Calculated properties

Hf2NiRuSb2 (space group I-42d) was studied in r²SCAN, where its Pugh ratio (K/G) equals 1.94, its longitudinal speed of sound equals 4.83 km s⁻¹, its transverse sound velocity equals 2.67 km s⁻¹, its average acoustic velocity equals 2.98 km s⁻¹, its θ_Debye equals 328 K and its minimum lattice thermal conductivity κ_min equals 0.78 W/m-K.
Within r²SCAN, BaAu2InGe (space group P4/nmm) (remark: metallic, and in good metals electrons carry most of the heat) is found to have a Pugh ratio (K/G) of 2.65, a longitudinal speed of sound of 3.24 km s⁻¹, a transverse sound velocity of 1.63 km s⁻¹, an average acoustic velocity of 1.82 km s⁻¹, a θ_Debye of 188 K and a minimum lattice thermal conductivity κ_min of 0.43 W/m-K.
Within r²SCAN, CaLaGe (space group P-62m) (remark: metallic, and in good metals electrons carry most of the heat) is found to have a Pugh ratio (K/G) of 1.52, a longitudinal speed of sound of 4.35 km s⁻¹, a transverse sound velocity of 2.57 km s⁻¹, an average acoustic velocity of 2.85 km s⁻¹, a θ_Debye of 276 K and a minimum lattice thermal conductivity κ_min of 0.56 W/m-K.
Y₂Ge₅ (space group Pmmn) was studied in r²SCAN (remark: metallic, and in good metals electrons carry most of the heat), where its Pugh ratio (K/G) equals 1.47, its longitudinal speed of sound equals 4.99 km s⁻¹, its transverse sound velocity equals 2.98 km s⁻¹, its average acoustic velocity equals 3.30 km s⁻¹, its θ_Debye equals 356 K and its minimum lattice thermal conductivity κ_min equals 0.80 W/m-K.
Within r²SCAN, MgTa2O6 (space group P42/mnm) is found to have a Pugh ratio (K/G) of 1.92, a longitudinal speed of sound of 6.50 km s⁻¹, a transverse sound velocity of 3.61 km s⁻¹, an average acoustic velocity of 4.02 km s⁻¹, a θ_Debye of 531 K and a minimum lattice thermal conductivity κ_min of 1.5 W/m-K.
Within r²SCAN, CaPt₃AuB (space group P6/mmm) (remark: metallic, and in good metals electrons carry most of the heat) is found to have a Pugh ratio (K/G) of 2.73, a longitudinal speed of sound of 4.17 km s⁻¹, a transverse sound velocity of 2.07 km s⁻¹, an average acoustic velocity of 2.32 km s⁻¹, a θ_Debye of 271 K and a minimum lattice thermal conductivity κ_min of 0.71 W/m-K.
CaPt4Ga2 (space group P42/mnm) was studied in r²SCAN (remark: metallic, and in good metals electrons carry most of the heat), where its Pugh ratio (K/G) equals 3.12, its longitudinal speed of sound equals 4.20 km s⁻¹, its transverse sound velocity equals 1.99 km s⁻¹, its average acoustic velocity equals 2.24 km s⁻¹, its θ_Debye equals 258 K and its minimum lattice thermal conductivity κ_min equals 0.68 W/m-K.
Within r²SCAN, Hf6IrAs2 (space group P-62m) (remark: metallic, and in good metals electrons carry most of the heat) is found to have a Pugh ratio (K/G) of 1.84, a longitudinal speed of sound of 4.37 km s⁻¹, a transverse sound velocity of 2.45 km s⁻¹, an average acoustic velocity of 2.73 km s⁻¹, a θ_Debye of 303 K and a minimum lattice thermal conductivity κ_min of 0.72 W/m-K.
Within r²SCAN, Ta₃Al₃C (space group Fd-3m) (remark: metallic, and in good metals electrons carry most of the heat) is found to have a Pugh ratio (K/G) of 1.65, a longitudinal speed of sound of 5.94 km s⁻¹, a transverse sound velocity of 3.44 km s⁻¹, an average acoustic velocity of 3.81 km s⁻¹, a θ_Debye of 466 K and a minimum lattice thermal conductivity κ_min of 1.2 W/m-K.
RbTmS₂ (space group R-3m) was studied in r2SCAN+rVV10, where its Pugh ratio (K/G) equals 1.59, its longitudinal speed of sound equals 4.32 km s⁻¹, its transverse sound velocity equals 2.53 km s⁻¹, its average acoustic velocity equals 2.80 km s⁻¹, its θ_Debye equals 281 K and its minimum lattice thermal conductivity κ_min equals 0.59 W/m-K.
CoNi₄Rh₄ (space group I4/mmm) was studied in r²SCAN (remark: metallic, and in good metals electrons carry most of the heat), where its Pugh ratio (K/G) equals 2.13, its longitudinal speed of sound equals 5.84 km s⁻¹, its transverse sound velocity equals 3.13 km s⁻¹, its average acoustic velocity equals 3.50 km s⁻¹, its θ_Debye equals 452 K and its minimum lattice thermal conductivity κ_min equals 1.3 W/m-K.
Tb₂Au₂Sn (space group P4/mbm) was studied in r²SCAN (remark: metallic, and in good metals electrons carry most of the heat), where its Pugh ratio (K/G) equals 2.45, its longitudinal speed of sound equals 3.48 km s⁻¹, its transverse sound velocity equals 1.79 km s⁻¹, its average acoustic velocity equals 2.00 km s⁻¹, its θ_Debye equals 208 K and its minimum lattice thermal conductivity κ_min equals 0.48 W/m-K.
Within r²SCAN, Rh₄AgGa₅ (space group P4/mmm) (remark: metallic, and in good metals electrons carry most of the heat) is found to have a Pugh ratio (K/G) of 3.72, a longitudinal speed of sound of 4.64 km s⁻¹, a transverse sound velocity of 2.07 km s⁻¹, an average acoustic velocity of 2.33 km s⁻¹, a θ_Debye of 286 K and a minimum lattice thermal conductivity κ_min of 0.83 W/m-K.
Within r²SCAN, ScTa₂C₃ (space group Immm) (remark: metallic, and in good metals electrons carry most of the heat) is found to have a Pugh ratio (K/G) of 1.30, a longitudinal speed of sound of 7.29 km s⁻¹, a transverse sound velocity of 4.49 km s⁻¹, an average acoustic velocity of 4.96 km s⁻¹, a θ_Debye of 656 K and a minimum lattice thermal conductivity κ_min of 1.8 W/m-K.
Ag₅Au₅Zn₂ (space group C2/m) was studied in r²SCAN (remark: metallic, and in good metals electrons carry most of the heat), where its Pugh ratio (K/G) equals 4.98, its longitudinal speed of sound equals 3.36 km s⁻¹, its transverse sound velocity equals 1.34 km s⁻¹, its average acoustic velocity equals 1.52 km s⁻¹, its θ_Debye equals 176 K and its minimum lattice thermal conductivity κ_min equals 0.51 W/m-K.
SrCuIn₄ (space group Cmcm) was studied in r²SCAN (remark: metallic, and in good metals electrons carry most of the heat), where its Pugh ratio (K/G) equals 1.88, its longitudinal speed of sound equals 3.52 km s⁻¹, its transverse sound velocity equals 1.96 km s⁻¹, its average acoustic velocity equals 2.19 km s⁻¹, its θ_Debye equals 225 K and its minimum lattice thermal conductivity κ_min equals 0.49 W/m-K.